Zn2BiSbO6 (R-3, no. 148), neutral missing Zn atom, 40-atom cell, from the pure elements
functional: r2SCAN
E_f: 4.86 eV

Hf2ZrIrAu2Al3 (Amm2, no. 38), neutral missing Zr atom, 36-atom cell, from the pure elements
functional: rev-vdW-DF2
remark: doubtful: it includes the strain energy of another functional's geometry
E_f: 3.50 eV

Rb2AsP2 (Fmmm, no. 69), neutral missing Rb atom (8-fold site), 50-atom cell, from the pure elements
functional: MACE-MPA-0 (machine-learned potential)
E_f: 1.37 eV

In7GaAs6Sb2 (Pm), neutral O interstitial, 32-atom cell, from the pure elements
functional: HSE06
remark: doubtful: it includes the strain energy of another functional's geometry
E_f: -1.07 eV

TiNi2Ga (P4/mmm, no. 123), neutral missing Ti atom, 32-atom cell, from the pure elements
functional: r2SCAN
E_f: 2.51 eV

SnGe11 (Pmm2, no. 25), neutral Ge interstitial, 24-atom cell, Ge-rich
functional: BLYP
remark: doubtful: it includes the strain energy of another functional's geometry
E_f: 4.41 eV

Al2O3 (Pm), neutral O vacancy (site 3 of 9), 30-atom cell, Al-rich
functional: r2SCAN
E_f: 1.54 eV

Sc6RuBi2 (P-62m), neutral Sc vacancy (12-fold site), 27-atom cell, from the pure elements
functional: TM
remark: doubtful: it includes the strain energy of another functional's geometry
E_f: 2.35 eV

ScZn3AlO6 (R3m, no. 160), neutral antisite Al on the Zn sublattice (site 2 of 3), 33-atom cell, from the pure elements
functional: r2SCAN
E_f: -1.99 eV

Ag2In (Pnma), neutral In-on-Ag antisite (site 1 of 2), 24-atom cell, Ag-rich
functional: BEEF-vdW
remark: doubtful: it includes the strain energy of another functional's geometry
E_f: 0.68 eV

Ti5In2Sn (I4/mmm), neutral Sn vacancy, 40-atom cell, from the pure elements
functional: SevenNet-l3i5 (machine-learned potential)
E_f: 3.43 eV

RbMgIrCl6 (P312, no. 149), neutral interstitial F, 27-atom cell, from the pure elements
functional: optPBE-vdW
remark: doubtful: it includes the strain energy of another functional's geometry
E_f: -1.61 eV

LiBaP (P63/mmc), neutral P vacancy, 24-atom cell, from the pure elements
functional: optPBE-vdW
E_f: 4.09 eV

Zr3Pd3NiAs4 (Pm, no. 6), neutral missing Pd atom (next to 4 As), 33-atom cell, from the pure elements
functional: SevenNet-l3i5 (machine-learned potential)
E_f: 0.92 eV

La5Pb3S (P6_3/mcm, no. 193), neutral interstitial H, 36-atom cell, from the pure elements
functional: r2SCAN
E_f: -0.40 eV

Ta6Ru7 (R-3m, no. 166), neutral missing Ta atom (16-fold site), 52-atom cell, Ta-rich
functional: r2SCAN
E_f: 2.60 eV